Calculated properties

elementary step AlFI2* → AlFI* + I* at the Al/Rh-terminated (110) surface of RhAl / harmonic transition-state theory on RPBE//rev-vdW-DF2 / log10 of the reaction probability per collision from the gas (300 °C) 0.0
the reaction Ru(chd)(CO)3* → Ru(CO)3* + chd* on Ru(0001) precovered with 7.5 NH per nm², 1.59 nm² cell, chd: 1,3-cyclohexadiene / harmonic transition-state theory on RPBE//rev-vdW-DF2 (remark: only an estimate, as no saddle converged; may be too fast, as any rise to the separated fragments isn't counted) / log10 of the reaction probability per collision from the gas (300 °C, if the layer doesn't block it) -15.1
decomposition of adsorbed SiH2Cl2 to adsorbed SiH2Cl and adsorbed Cl on silicon-terminated C54 TiSi2(111) with 8.8 preadsorbed bromine atoms per square nanometer, simulation cell of 1.36 nm² in the surface plane / harmonic transition-state theory on rev-vdW-DF2 (remark: this method missed its lab check on clean surfaces' barriers; the layer has a lower arrangement that the search missed; the surface itself rearranges; counts from the reactant's rearranged layer; the top may be too high, as its layer is in a higher form than the reactant's; the search may have missed a lower arrangement of the layer; may include a further rebuilding of the surface; the layer is metastable; only an estimate, as no saddle converged) / log10 of the reaction probability per collision from the gas (300 °C, if the layer doesn't block it) -26.7
bond-breaking step IrF6* → IrF5* + F* on silicon-precovered iridium (111), 7.8 Si nm⁻², simulation cell of 1.03 nm² in the surface plane / harmonic transition-state theory on RPBE//rev-vdW-DF2 (remark: the surface itself rearranges; may be too fast, as any rise to the separated fragments isn't counted; further bonds break past the saddle) / log10 of the reaction probability per collision from the gas (300 °C) 0.0
bond-breaking step CH3CH2OH* → CH2CH2OH* + H* on chlorine-precovered rhodium (111), 6.0 Cl nm⁻², simulation cell of 1.01 nm² in the surface plane / harmonic transition-state theory on RPBE//rev-vdW-DF2 (remark: any barrier to entering the layer is left out) / log10 of the reaction probability per collision from the gas (300 °C, if the layer doesn't block it) -15.8
the reaction Mo((CH3)3CN)2(N(CH3)2)2* → Mo(CH3C(CH2)(CH3)N)((CH3)3CN)(N(CH3)2)2* + H* on Mo(110) precovered with 9.1 NH per nm², 1.75 nm² cell / harmonic transition-state theory on RPBE//rev-vdW-DF2 (remark: the layer rearranges into a higher form than its reference, and a lower one may exist; getting through the layer probably has a higher barrier; may be too fast, as any rise to the separated fragments isn't counted) / log10 of the reaction probability per collision from the gas (300 °C, if the layer doesn't block it) -47.1
reaction Cu(P(CH3)3)(acac)* → Cu(P(CH3)3)* + acac* on Al-terminated θ-CuAl2(001), acac: acetylacetonate / harmonic transition-state theory on RPBE//rev-vdW-DF2 (remark: the barrier may be too low, as DFT didn't follow the whole path) / log10 of the reaction probability per collision from the gas (300 °C) 0.0
the reaction AlH2Cl* → AlHCl* + H* on Al/Ir-terminated IrAl(110) / harmonic transition-state theory on rev-vdW-DF2 (remark: this method missed its lab check on barriers) / log10 of the reaction probability per collision from the gas (300 °C) 0.0